DFT results

Calculations on Au3 Nb1 Se3 Te1 in R3m with DFT (LDA) yield a volume of 26.5 Å³ per atom.
Calculations on Y4In2O in P21/m with DFT-PBEsol yield a volume of 25.4 Å³ per atom.
Calculations on Ge2 Pd2 Y1 in I4/mmm with r2SCAN-L yield an energy of formation of -0.75 eV per atom.
Calculations on Mo4Ir2PtAg in Pmm2 (+2.25% biaxial strain in the (001) plane) with SCAN yield a density of states within about 0.2 eV of the Fermi level of 0.553 states/eV per atom.